PBEsol ΔSCF on r²SCAN+rVV10 geometries gives a surface Al atom (bonded to F and 3 O, and to C of the adsorbate; 1.4 Å below the adsorbate-free surface's top heavy atom) beside intact adsorbed GaEt3 on amorphous Al2O3 surface with F at an areal density of 7.2 atoms/nm² (0.90 nm⁻² coverage) (remark: its lab check passed, but had no case like this; one small patch, and a learned potential made the glass; the surface is metastable, as it has a lower form; a bond of the surface opens) a core-level Al 2p3/2 binding-energy shift (relative to the substrate's own line) of 0.44 eV. r²SCAN ΔSCF on r²SCAN+rVV10 geometries predicts that an Al atom (bonded to 3 Cl, and to O of the surface) of intact adsorbed AlCl3 on α-quartz SiO2(10-10) with 7.6 vicinal ≡Si-OH per nm² (0.76 nm⁻² coverage) (remark: not checked against measurements) has a core-level Al 2p3/2 binding-energy shift (relative to Al bonded to 3 Cl in gaseous AlCl3) of -1.63 eV, an initial-state part of the Al 2p3/2 shift (relative to Al bonded to 3 Cl in gaseous AlCl3) of -0.85 eV and a final-state (screening) part of the Al 2p3/2 shift (relative to Al bonded to 3 Cl in gaseous AlCl3) of -0.78 eV.